* α-Al₂O₃ [R-3c, rhombohedral], Mg substitutional on Al adjacent to a missing Al atom (Mg_Al–v_Al), charge -1, spin 1/2, about C1 symmetry, nucleus: Al with 6 O at 1.82 to 2.03 Å, 1.86 Å from the atom with the most spin: PBEsol on HSE06 geometries (remark: the ground state is unsure) quadrupole coupling eQVzz/h of ²⁷Al -1.40 MHz, net spin on the atom (in its Voronoi cell) -0.003 electrons
* wurtzite AlN [P63mc], interstitial C, charge +1, spin 1/2, about Cs symmetry, nucleus: Al with 4 N at 1.85 to 1.91 Å, 1.91 Å from the atom with the most spin: r2SCAN on HSE06 geometries quadrupole coupling eQVzz/h of ²⁷Al 16.1 MHz, net spin on the atom (in its Voronoi cell) 0.010 electrons